Computed values

[PBEsol] Si: silicon with 3 Cu added and 1 Si removed, in charge state +1, structure 4be320: energy change from the start = -0.55 eV